Computed values

| compound | case | theory | remark | avg. per-solute segregation energy (ref. ground-state site in bulk Al3Sc, negative = attractive) [eV] |
|---|---|---|---|---|
| H at the asymmetric 35.4° grain boundary (1 -4 1)/(-11 -4 5) (Σ27) in L12 Al3Sc | lowest-energy configuration from the search, coverage 1.88 nm⁻² | DFT (PBEsol) | not checked against measurements | -0.83 |